Task: estimate the r²SCAN result for NiGaCr4S8 (space group F-43m).
Answer: rms displacement along one axis at 298 K (Ni) 0.085 Å, rms displacement along one axis at 298 K (Ga) 0.078 Å, rms displacement along one axis at 298 K (Cr) 0.074 Å and rms displacement along one axis at 298 K (S) 0.076 Å

Q: What does r2SCAN+rVV10 give for ordered Ba3As0.5P1.5 (space group R3, No. 146)?
A: The rms displacement along one axis at 298 K (Ba) is 0.158 Å, the rms displacement along one axis at 298 K (As) is 0.157 Å and the rms displacement along one axis at 298 K (P) is 0.148 Å.

Task: estimate the r²SCAN result for NaNdS2O8 (space group P-1, No. 2).
Answer: rms displacement along one axis at 298 K (Na) 0.149 Å, rms displacement along one axis at 298 K (Nd) 0.076 Å, rms displacement along one axis at 298 K (S) 0.082 Å and rms displacement along one axis at 298 K (O) 0.111 Å

Task: estimate the r2SCAN+U result for CrAsO4 (space group Imma, No. 74).
Answer: rms displacement along one axis at 298 K (Cr) 0.062 Å, rms displacement along one axis at 298 K (As) 0.063 Å and rms displacement along one axis at 298 K (O) 0.083 Å

Task: estimate the r2SCAN+U+rVV10 result for Mg3CoCl8 (space group R-3m).
Answer: rms displacement along one axis at 298 K (Mg) 0.124 Å, rms displacement along one axis at 298 K (Co) 0.121 Å and rms displacement along one axis at 298 K (Cl) 0.120 Å

Task: estimate the r²SCAN result for rhombohedral B4C (space group R-3m).
Answer: rms displacement along one axis at 298 K (B) 0.056 Å and rms displacement along one axis at 298 K (C) 0.056 Å

Task: estimate the r²SCAN result for zircon VTbO4.
Answer: rms displacement along one axis at 298 K (Tb) 0.068 Å, rms displacement along one axis at 298 K (V) 0.066 Å and rms displacement along one axis at 298 K (O) 0.095 Å

Task: estimate the r²SCAN result for Ba2La2O5 (space group Pnma).
Answer: rms displacement along one axis at 298 K (Ba) 0.108 Å, rms displacement along one axis at 298 K (La) 0.092 Å and rms displacement along one axis at 298 K (O) 0.125 Å

Task: estimate the r²SCAN result for Y2SiO4S (space group Pbcm, No. 57).
Answer: rms displacement along one axis at 298 K (Y) 0.070 Å, rms displacement along one axis at 298 K (Si) 0.060 Å, rms displacement along one axis at 298 K (O) 0.076 Å and rms displacement along one axis at 298 K (S) 0.092 Å

Q: What does r²SCAN give for Al2YbS4 (space group Cccm, No. 66)?
A: The rms displacement along one axis at 298 K (Yb) is 0.114 Å, the rms displacement along one axis at 298 K (Al) is 0.094 Å and the rms displacement along one axis at 298 K (S) is 0.097 Å.

Q: What does r2SCAN+rVV10 give for Ba2MnSe3 (space group Pnma)?
A: The rms displacement along one axis at 298 K (Ba) is 0.104 Å, the rms displacement along one axis at 298 K (Mn) is 0.105 Å and the rms displacement along one axis at 298 K (Se) is 0.104 Å.

Task: estimate the r2SCAN+rVV10 result for C2H7GdO8S (space group P-1, No. 2).
Answer: rms displacement along one axis at 298 K (Gd) 0.081 Å, rms displacement along one axis at 298 K (H) 0.224 Å, rms displacement along one axis at 298 K (C) 0.110 Å, rms displacement along one axis at 298 K (O) 0.115 Å and rms displacement along one axis at 298 K (S) 0.087 Å

Q: What does r²SCAN give for GdSF (space group P4/nmm, No. 129)?
A: The rms displacement along one axis at 298 K (Gd) is 0.071 Å, the rms displacement along one axis at 298 K (S) is 0.076 Å and the rms displacement along one axis at 298 K (F) is 0.090 Å.

Q: What does r2SCAN+U give for Fe3BO3F3 (space group P63/m, No. 176)?
A: The rms displacement along one axis at 298 K (Fe) is 0.083 Å, the rms displacement along one axis at 298 K (B) is 0.075 Å, the rms displacement along one axis at 298 K (O) is 0.086 Å and the rms displacement along one axis at 298 K (F) is 0.105 Å.

Task: estimate the r²SCAN result for FeScGe (space group P-62m, No. 189).
Answer: rms displacement along one axis at 298 K (Sc) 0.081 Å, rms displacement along one axis at 298 K (Fe) 0.077 Å and rms displacement along one axis at 298 K (Ge) 0.075 Å

Q: What does r²SCAN give for Hf2FeNiBi2 (space group I-42d)?
A: The rms displacement along one axis at 298 K (Hf) is 0.067 Å, the rms displacement along one axis at 298 K (Fe) is 0.065 Å, the rms displacement along one axis at 298 K (Ni) is 0.070 Å and the rms displacement along one axis at 298 K (Bi) is 0.065 Å.

Q: What does r2SCAN+rVV10 give for TlCsBr4 (space group P212121, No. 19)?
A: The rms displacement along one axis at 298 K (Cs) is 0.203 Å, the rms displacement along one axis at 298 K (Tl) is 0.179 Å and the rms displacement along one axis at 298 K (Br) is 0.197 Å.

Task: estimate the r2SCAN+U result for CrMnLaSr3O8 (space group Amm2, No. 38).
Answer: rms displacement along one axis at 298 K (Sr) 0.071 Å, rms displacement along one axis at 298 K (La) 0.068 Å, rms displacement along one axis at 298 K (Mn) 0.053 Å, rms displacement along one axis at 298 K (Cr) 0.055 Å and rms displacement along one axis at 298 K (O) 0.082 Å

Task: estimate the r²SCAN result for rutile GeO2 (space group P42/mnm).
Answer: rms displacement along one axis at 298 K (Ge) 0.049 Å and rms displacement along one axis at 298 K (O) 0.061 Å

Task: estimate the r²SCAN result for monoclinic Ga2MnS4.
Answer: rms displacement along one axis at 298 K (Mn) 0.121 Å, rms displacement along one axis at 298 K (Ga) 0.096 Å and rms displacement along one axis at 298 K (S) 0.101 Å

Q: What does r²SCAN give for GaLa2N3 (space group C2/c, No. 15)?
A: The rms displacement along one axis at 298 K (La) is 0.074 Å, the rms displacement along one axis at 298 K (Ga) is 0.064 Å and the rms displacement along one axis at 298 K (N) is 0.089 Å.

Task: estimate the r²SCAN result for CaCN2 (space group R-3m, No. 166).
Answer: rms displacement along one axis at 298 K (Ca) 0.098 Å, rms displacement along one axis at 298 K (C) 0.095 Å and rms displacement along one axis at 298 K (N) 0.110 Å

Q: What does r²SCAN give for T′-CuLa2O4?
A: The rms displacement along one axis at 298 K (La) is 0.066 Å, the rms displacement along one axis at 298 K (Cu) is 0.071 Å and the rms displacement along one axis at 298 K (O) is 0.086 Å.

Q: What does r2SCAN+rVV10 give for Ca6N2Te3 (space group R-3c, No. 167)?
A: The rms displacement along one axis at 298 K (Ca) is 0.098 Å, the rms displacement along one axis at 298 K (N) is 0.088 Å and the rms displacement along one axis at 298 K (Te) is 0.093 Å.